Simulation summary

Crystal	Space group	Method	Reciprocal of the direction-averaged inverse hole effective mass [m_0]
Mg3ZnSi4As8	P1	LDA	0.231